[r2SCAN+U] NiMn2Ti3(PO4)6 [R3, rhombohedral]: rms displacement at 298 K (P, c) = 0.072 Å, rms displacement at 298 K (P, perpendicular to c) = 0.063 Å, rms displacement at 298 K (O, c) = 0.096 Å, rms displacement at 298 K (O, perpendicular to c) = 0.098 Å
[r²SCAN] CuMg30AlO32 [P4/mmm, tetragonal]: rms displacement at 298 K (Cu, c) = 0.112 Å, rms displacement at 298 K (Cu, perpendicular to c) = 0.095 Å, rms displacement at 298 K (Mg, c) = 0.064 Å, rms displacement at 298 K (Mg, perpendicular to c) = 0.063 Å, rms displacement at 298 K (Al, c) = 0.052 Å, rms displacement at 298 K (Al, perpendicular to c) = 0.063 Å
[r2SCAN+rVV10] BaPtTe [P63/mmc, hexagonal]: rms displacement at 298 K (Ba, c) = 0.096 Å, rms displacement at 298 K (Ba, perpendicular to c) = 0.105 Å, rms displacement at 298 K (Pt, c) = 0.110 Å, rms displacement at 298 K (Pt, perpendicular to c) = 0.105 Å, rms displacement at 298 K (Te, c) = 0.112 Å, rms displacement at 298 K (Te, perpendicular to c) = 0.086 Å
[r2SCAN+U] ZrTiMoO6 [Pc, monoclinic]: rms displacement at 298 K (Mo, a) = 0.059 Å, rms displacement at 298 K (Mo, b) = 0.059 Å, rms displacement at 298 K (Mo, c) = 0.056 Å, rms displacement at 298 K (O, a) = 0.078 Å, rms displacement at 298 K (O, b) = 0.078 Å, rms displacement at 298 K (O, c) = 0.071 Å
[r2SCAN+rVV10] Rb2AgAsS4 [P-1, triclinic]: rms displacement at 298 K (As, a) = 0.118 Å, rms displacement at 298 K (As, b) = 0.126 Å, rms displacement at 298 K (As, c) = 0.125 Å, rms displacement at 298 K (S, a) = 0.145 Å, rms displacement at 298 K (S, b) = 0.160 Å, rms displacement at 298 K (S, c) = 0.147 Å
[r²SCAN] LaPdIn [P-62m, hexagonal]: rms displacement at 298 K (La, c) = 0.098 Å, rms displacement at 298 K (La, perpendicular to c) = 0.100 Å, rms displacement at 298 K (Pd, c) = 0.108 Å, rms displacement at 298 K (Pd, perpendicular to c) = 0.113 Å, rms displacement at 298 K (In, c) = 0.108 Å, rms displacement at 298 K (In, perpendicular to c) = 0.100 Å
[r²SCAN] Sc5GeTe4 [I4/m, tetragonal]: rms displacement at 298 K (Sc, c) = 0.105 Å, rms displacement at 298 K (Sc, perpendicular to c) = 0.104 Å, rms displacement at 298 K (Ge, c) = 0.095 Å, rms displacement at 298 K (Ge, perpendicular to c) = 0.093 Å, rms displacement at 298 K (Te, c) = 0.086 Å, rms displacement at 298 K (Te, perpendicular to c) = 0.092 Å
[r2SCAN+rVV10] Ba2BeP2 [Ibam, orthorhombic]: rms displacement at 298 K (P, a) = 0.102 Å, rms displacement at 298 K (P, b) = 0.101 Å, rms displacement at 298 K (P, c) = 0.091 Å
[r²SCAN] La2ZnRuO6 [R-3, rhombohedral]: rms displacement at 298 K (La, c) = 0.088 Å, rms displacement at 298 K (La, perpendicular to c) = 0.080 Å, rms displacement at 298 K (Zn, c) = 0.074 Å, rms displacement at 298 K (Zn, perpendicular to c) = 0.074 Å, rms displacement at 298 K (Ru, c) = 0.060 Å, rms displacement at 298 K (Ru, perpendicular to c) = 0.060 Å
[r²SCAN] NaMnP [P4/nmm, tetragonal]: rms displacement at 298 K (Na, c) = 0.115 Å, rms displacement at 298 K (Na, perpendicular to c) = 0.135 Å, rms displacement at 298 K (Mn, c) = 0.097 Å, rms displacement at 298 K (Mn, perpendicular to c) = 0.083 Å, rms displacement at 298 K (P, c) = 0.092 Å, rms displacement at 298 K (P, perpendicular to c) = 0.088 Å
[r²SCAN] Ca2Ag3RuO6 [C2/m]: rms displacement at 298 K (Ag, a) = 0.147 Å, rms displacement at 298 K (Ag, b) = 0.145 Å, rms displacement at 298 K (Ag, c) = 0.085 Å, rms displacement at 298 K (Ca, a) = 0.078 Å, rms displacement at 298 K (Ca, b) = 0.079 Å, rms displacement at 298 K (Ca, c) = 0.121 Å
[r²SCAN] YScO2Te [P21/m, monoclinic]: rms displacement at 298 K (Y, a) = 0.079 Å, rms displacement at 298 K (Y, b) = 0.070 Å, rms displacement at 298 K (Y, c) = 0.071 Å, rms displacement at 298 K (Sc, a) = 0.084 Å, rms displacement at 298 K (Sc, b) = 0.082 Å, rms displacement at 298 K (Sc, c) = 0.072 Å